DFT (PBEsol) gives the (110) face of Sr4ZnIn (space group #123) (thickness t = 8.4 Å) a surface energy per unit area of 0.50 J/m².